Computed values

compound & space group & system & theory & remark & distance between Zn and its nearest neighbor O in the +3 charge state [Å] & Zn displacement from the ideal lattice site, charge state +3 [Å] \\
\hline
α-quartz GeO2 & P3121 & Zn on Ge's site & HSE06 & this charge state isn't settled & 1.85 & 2.26 \\